Simulation summary

1. Co$_2$AlSi$_2$ [P-3m1], (01-11) surface plane, without spin polarization: r²SCAN vacuum work function 4.68 eV
2. AlHf$_6$N$_4$ [P6$_3$/mmc], (10-10) surface plane: r²SCAN vacuum work function 3.90 eV
3. Ca$_3$MgO [Pm-3m], (310) surface plane: r²SCAN vacuum work function 2.86 eV
4. Sc3AlO [Pm-3m], (110) surface: r²SCAN vacuum work function 2.82 eV
5. Co$_5$Ir [P-62m], (10-10) surface plane: r²SCAN vacuum work function 4.46 eV
6. Rb3Te [Pnma], (111) surface: r²SCAN vacuum work function 2.13 eV
7. ScTiOs$_2$ [Fm-3m], (331) surface plane: PBEsol vacuum work function 4.10 eV
8. Hf$_4$AsN$_4$Br$_2$ [R3m], (0001) surface plane: r2SCAN+D4 vacuum work function 5.74 eV
9. Fe$_2$CoRu [Fm-3m], (211) surface plane: r²SCAN vacuum work function 4.23 eV
10. DyTaN2 [Pnma], (102) surface: r²SCAN vacuum work function 2.55 eV
11. SrPd$_2$Al$_2$ [P4/nmm], (101) surface plane: r²SCAN vacuum work function 2.88 eV
12. TiMo$_2$ [P-3m1], (21-30) surface plane: r²SCAN vacuum work function 4.20 eV
13. K3Na3MgMn12Ga4As12Te4 [P-3m1], (0001) surface: r²SCAN vacuum work function 1.55 eV
14. V$_3$ON [R-3], (11-23) surface plane: r²SCAN vacuum work function 4.10 eV
15. half-Heusler ScPdBi, (100) surface plane: r²SCAN vacuum work function 3.65 eV
16. MnNiAs [P4/nmm], (111) surface: r²SCAN vacuum work function 4.56 eV
17. Y3NiRh2 [P-3m1], (0001) surface, no spin: r²SCAN vacuum work function 3.04 eV
18. TiTa$_2$ [P-3m1], (11-20) surface plane: r2SCAN+rVV10 vacuum work function 4.83 eV
19. zirconium disilicide [P4$_2$/nmc], (103) surface plane: r²SCAN vacuum work function 4.78 eV; vs experiment: ZrSi2 (Cmcm): work function 3.8 eV (298 K)
20. TiGeTe [P4/nmm], (001) surface plane: r2SCAN+rVV10 vacuum work function 4.94 eV
21. Y$_2$N [R-3m], (10-14) surface plane: r2SCAN+rVV10 vacuum work function 2.73 eV
22. Y$_2$Au$_6$Cd [Fmmm], (100) surface plane: r²SCAN vacuum work function 3.91 eV
23. Zr$_4$N$_5$ [C2/m], (31-2) surface plane: PBEsol vacuum work function 2.82 eV
24. BaIr$_2$Be$_2$ [Fddd], (111) surface plane: r²SCAN vacuum work function 2.56 eV